First-principles data

inward diffusion of Si at the Ta(110) surface, 1.6 Si atoms/nm², from its most stable site on the surface to that 2.15 to 4.3 Å deep / r2SCAN+rVV10 + harmonic transition-state theory on rescaled rev-vdW-DF2 geometries and vibrations (remark: not checked against measurements; the saddle leads to a state with a displaced host atom) / log10 of the rate constant in s⁻¹ (200 °C) -33.5 / log10 of the rate constant in s⁻¹ (300 °C) -25.5 / log10 of the rate constant in s⁻¹ (400 °C) -19.9
titanium digermanide (TiGe₂) (No. 70), glide by [010] on the (101) slip plane, between atomic planes 1.03 Å apart, axes b < a < c / RPBE on r2SCAN geometries (remark: not checked against measurements) / unstable stacking fault energy (relaxed only along the normal) 1787 mJ/m²
gas-phase reaction As(NMe2)3 + NH3 → As(NH2)(NMe2)2 + HNMe2 / PBE0-D3(BJ) / magnitude of the transition state's imaginary frequency 254 cm-1 / N-H distance in the transition state (breaking bond) 1.546 Å / As-N distance in the transition state (breaking bond) 2.060 Å / N-H distance in the transition state (forming bond) 1.106 Å / As-N distance in the transition state (forming bond) 2.323 Å
pristine Si(100) in the p(2×2) asymmetric-dimer structure, band of the Si-N stretch of N bonded to two C, Hf and Si (mixed with the skeletal bend at N bonded to two C, Hf and Si; one mode per cell) at the reacting site after the step Hf(NEtMe)4 → Hf(NEtMe)3* + NEtMe*, 1.2 nm² cell / DFT-PBEsol (remark: the product may have lower forms) / harmonic wavenumber 607 cm-1